crystal	symmetry	system	functional	energy measured from that of the P1 ordering with an unlike-pair fraction of 54% [meV atom⁻¹]
As$_{2}$SSe$_{3}$Sr	P1	P1 order with 36% unlike pairs	PET-MAD-S 1.6 (machine-learned potential)	13.07